{"formula": "TiVO₄ (110) surface", "sg": "#51", "case": "thickness t = 4.0 Å", "xc": "WC", "N(E) within ~0.2 eV of EF [states/eV per atom]": 0.312, "spin polarization around the Fermi energy [%]": 57.96, "maximum site-projected spin moment [μB]": 0.887}
{"formula": "ScZrSi", "sg": "#157", "case": "Ge_Si (next to 6 Sc and 3 Zr), 1 in every 18 substituted", "xc": "PET-OMAD-S (machine-learned potential)", "energy of substitution [eV]": -0.1}
{"formula": "Fe₄PdNi₇", "sg": "#65", "xc": "EAM (force field)", "incompressibility [GPa]": 146}
{"formula": "LaSnSe", "sg": "P4/nmm", "case": "(100) surface, 8.4 Å film", "xc": "DFT (PBEsol)", "N(E) within ~0.2 eV of EF [states/eV per atom]": 0.453}
{"formula": "SrMn₂F₆ (010) surface", "sg": "#12", "case": "thickness t = 8.1 Å", "xc": "HSE06 hybrid DFT", "remark": "not the ground state", "average nearest-neighbor distance [angstrom]": 2.089, "vertical distance between the film's topmost and bottommost nuclei [angstrom]": 6.522, "shortest interatomic distance [angstrom]": 1.935}
{"formula": "Sc₂CrF₈ (110) surface", "sg": "#12", "case": "thickness t = 15.3 Å", "xc": "N12", "magnetic moment per atom [μ_B/atom]": 0.4}
{"formula": "Ni₄Au₂Sn₇ (100) surface", "sg": "#12", "case": "thickness t = 19.7 Å", "xc": "vdW-DF3-opt1", "N(E) within ~0.2 eV of EF [states/eV per atom]": 0.460}
{"formula": "Cu₂ZnI₄ (101) surface", "sg": "#121", "case": "thickness t = 10.6 Å", "xc": "DFT (PBEsol)", "γ_surf [J/m^2]": 0.1}
{"formula": "NbW5Mo4", "sg": "P4/mmm", "case": "(110) surface, 6.7 Å film", "xc": "r2SCAN meta-GGA", "γ_surf [J/m^2]": 3.3}
{"formula": "Mg₂Al₃GaO₈", "sg": "#8", "xc": "HSE06 hybrid DFT", "cell parameter a [angstrom]": 9.977, "cell parameter along the b axis [angstrom]": 5.728, "unit-cell parameter c [angstrom]": 5.753}
{"formula": "Ba2N2F", "sg": "C2/c", "case": "(010) surface, 8.2 Å film", "xc": "HSEsol", "remark": "doubtful: this k-mesh is coarse for a metal", "EA [eV]": 0.9}
{"formula": "HfIrGe (100) surface", "sg": "#62", "case": "thickness t = 6.5 Å", "xc": "DFT (PBEsol)", "N(E) within ~0.2 eV of EF [states/eV per atom]": 0.666}
{"formula": "RuIrPd (112̄0) surface", "sg": "#156", "case": "thickness t = 5.4 Å", "xc": "r2SCAN meta-GGA", "work function Φ [eV]": 4.9}
{"formula": "TiNi₅Cu₂", "sg": "#139", "case": "V_Ti⁰, 32-site supercell, all Δμ = 0 relative to the elemental phases", "xc": "DFT (PBEsol)", "E_f [eV]": 4.1}
{"formula": "Sc₂Ag₂C (112̄0) surface", "sg": "#166", "case": "thickness t = 9.7 Å", "xc": "DFT-LDA", "remark": "doubtful: it includes the strain energy of another functional's geometry", "γ_surf [J/m^2]": 1.4}
{"formula": "HgZn₂S₃", "sg": "#4", "case": "Li_Hg, 1 in every 4 substituted", "xc": "HSE06 hybrid DFT", "remark": "doubtful: it includes the strain energy of another functional's geometry", "energy of substitution [eV]": -0.7}